Calculated properties

At the WC level, W3Ta5Nb (space group Imm2) (remark: doubtful: it includes the strain energy of another functional's geometry) shows an energy of mixing from NbW8 and NbTa8 in the I4/mmm structure of -58.91 meV/atom.